Calculations on tetragonal LiThPbSb in P4/nmm with r2SCAN+rVV10 yield a formation energy of -0.7 eV per atom.
With r2SCAN+rVV10, we obtain for hexagonal TlZr3N2 in P6_3/mmc a formation energy of -1.4 eV per atom.